Formula; Space group; Case; Functional; Remark; Result
Mg3Cu6Al2Ga; C2/m; -; PET-OMAD-S (machine-learned potential); -; heat of formation -0.13 eV/atom
SrZrSb; I4/mmm; -; r2SCAN; -; lowest Γ-point phonon frequency excluding acoustic modes (imaginary reported as negative) 76.23 cm^-1
Hf4NiCu; P4/mmm; -; HSE06; -; lowest Γ-point phonon frequency excluding acoustic modes (imaginary reported as negative) 49.48 cm^-1
In2Ga2AsP2Sb; P2; pressure: 1 GPa; SevenNet-l3i5 (machine-learned potential); -; volume per atom 26.0 Å3/atom
2H-zinc monosulfide; -; (10-10) in-plane biaxial strain of +1%; PET-OMAD-S (machine-learned potential); -; "total energy per atom referenced to zero strain 1.646 meV atom⁻¹; mean in-plane stress σ∥ (positive = tensile) 1.356 GPa"
Cd8S6SeTe; R3m; -; N12; doubtful: it includes the strain energy of another functional's geometry; heat of formation -0.51 eV/atom
RbNa2TaSe4; I-42m; at 4 GPa; LC-ωPBE+SOC; -; calculated minimum vertical band gap 7.432 eV
Ti4WRu3; P4/mmm; -; SevenNet-l3i5 (machine-learned potential); -; volume per atom 15.1 Å3/atom
Mg3HgO4; Pmmm; -; r2SCAN; -; CBM effective mass 0.26 m₀
In2PbBi2; C2/m; -; PBEsol; without LO-TO splitting; highest optical phonon frequency at Γ 106 cm^-1
YZr2N3; I4/mmm; -0.5% biaxial strain in the (001) plane; r2SCAN; without LO-TO splitting; highest optical phonon frequency at Γ 496 cm^-1
ordered CdS0.8Se0.2; Cm; -; r2SCAN; -; mh* (harmonic average over directions) 0.353 m₀